PBEsol ΔSCF on r²SCAN+rVV10 geometries gives a surface Mo atom (bonded to O and 10 Mo, and to N of the adsorbate; 1.1 Å below the adsorbate-free surface's top heavy atom) beside intact adsorbed imidazole on O-covered Mo(110) (0.50 ML, threefold sites, 2×1) (adsorption density 0.89 nm⁻²) (remark: its lab check passed, but had no case like this; at best metastable, as a reacted form is lower) a Mo 3d5/2 core-electron binding energy (CEBE) from E_F on a scale anchored to one measured line of 228.08 eV and a Mo 3d5/2 core-level shift with respect to the substrate line of 0.19 eV.